DFT results

When interfacial diffusion of Sn at the Cu(111)/α-quartz SiO2(0001) coincidence interface with O termination (matched at 4:1 surface cells, rotated by 0°, SiO2 strained by 2.8% and 2.8%) is calculated with RPBE (remark: the same calculation in r2SCAN missed its lab check; an idealized interface), the excess energy of Sn on a substitutional site over the most favorable Sn configuration there is 0.06 eV, the ΔE(Sn_Cu–V_Cu) vs. the lowest-energy Sn configuration there is 0.00 eV and the energy of interstitial or interstitialcy Sn above the most favourable Sn configuration there is 0.26 eV.